Calculated properties

[HSE12] In3Al2P4As (space group Imm2), (010) surface, 8.1 Å film: E_vac − E_CBM = 3.8 eV
[MACE-MPA-0 (machine-learned potential)] Ti5Ga2Sn (space group Fmmm), neutral Sn-on-Ti antisite (site 3 of 3), 32-atom cell, from the pure elements: E_form = 1.0 eV
[r2SCAN] SrSi2-type barium disilicide, neutral missing Si atom, 48-atom host supercell: mean radial shift ⟨Δr⟩ of the defect's first neighbours (negative if inward) = 0.079 Å, maximum host-atom displacement = 0.577 Å
[LDA] Hf2 Pt1 V3 (space group R-3m, No. 166), neutral missing Pt atom, 24-atom host supercell: D(E) averaged from about 0.4 eV below to about 0.4 eV above E_F = 1.122 states/eV per atom
[HSE06] (11-20) Pd1 Sr1 Te1 surface (space group P-6m2, No. 187), 6.9 Å thick layer: calculated bandgap = 1.2 eV
[r2SCAN] Mg1 Rh1 Zn1 Zr1 (space group F-43m, No. 216), Ca on the Mg site, 1/8 substitution: substitution energy E_sub = 0.9 eV
[r2SCAN] Ge4 Ta3 Ti3 (space group C2, No. 5), As on the Ge site (site 2 of 3), 1/12 substitution: D(E) averaged from about 0.4 eV below to about 0.4 eV above E_F = 0.354 states/eV per atom
[r2SCAN] ZrTiCoPd, (110) film, about 8 Å thick (on the ordered crystal's own axes), with Fe for the outermost Co: workfunction = 3.9 eV
[r2SCAN] Mg1 Sn1 Zr6 (space group P-6m2, No. 187): D(E) averaged from about 0.4 eV below to about 0.4 eV above E_F = 0.846 states/eV per atom
[HSEsol] Ta2Mo (space group C2/m), (100) surface, 4.0 Å film: workfunction = 4.2 eV
[HSE06] Y8GeSe3S3 (space group R-3m), neutral S vacancy, 30-atom cell: D(E) averaged from about 0.4 eV below to about 0.4 eV above E_F = 0.397 states/eV per atom
[LDA] (10-11) Co3 Fe2 surface (space group R-3m, No. 166), 4.2 Å thick layer (remark: not the ground state): D(E) averaged from about 0.2 eV below to about 0.2 eV above E_F = 1.164 states/eV per atom, degree of spin polarisation around E_F = -61.91 %, max. atomic spin moment m_s = 2.869 Bohr magnetons